Calculations on Pt at the In position in InYO3 (space group P63cm) (1 in 6) with HSE yield an a of 6.345 Å, a unit-cell edge length c of 12.08 Å, a mean dopant-site bond length (CN = 5) of 2.149 Å and a ΔV/V (per-atom volumes) of 0.077 %.
Calculations on Er substituting for Hf in HfO2 (space group P42/nmc) (1 in 8) with GGA-PBEsol yield an a of 3.587 Å, a unit-cell edge length c of 5.151 Å, a mean dopant-site bond length (CN = 4) of 2.219 Å and a ΔV/V (per-atom volumes) of 0.797 %.
Calculations on HfZr2Pd4As4 (space group P1) with r²SCAN yield an a of 3.914 Å, a lattice parameter b of 6.632 Å and a unit-cell edge length c of 7.694 Å.
Calculations on Al2PtCa (space group R3m) with r²SCAN yield an a of 4.317 Å and a unit-cell edge length c of 15.94 Å.